{"formula": "TiTe3", "sg": "P21/m, monoclinic", "xc": "rVV10", "atomic volume [Å^3/atom]": 28}
{"formula": "LuFCl2", "sg": "C2/c, monoclinic", "xc": "MS0", "atomic volume [Å^3/atom]": 19}
{"formula": "ScInN2", "sg": "P4mm, tetragonal", "xc": "HSE06", "atomic volume [Å^3/atom]": 12}
{"formula": "CsLiTeCl6", "sg": "P312, trigonal", "case": "pressure: 2 GPa", "xc": "r2SCAN", "atomic volume [Å^3/atom]": 30}